Computed values

We ran rev-vdW-DF2 on EtI adsorbed on Ru(0001), with a quarter layer of O in hcp hollows (2×2) (molecularly adsorbed at 0.99 per nm²) and found that its shortest bond length between an I atom of the adsorbate and an Ru atom of the surface is 2.72 Å.